First-principles data

CNH adsorbed on Ru(10-11) by rev-vdW-DF2 → shortest bond from adsorbate C to surface Ru 2.03 Å, shortest bond from adsorbate N to surface Ru 2.10 Å, C-N bond length within the adsorbate 1.35 Å, N-H bond length within the adsorbate 1.02 Å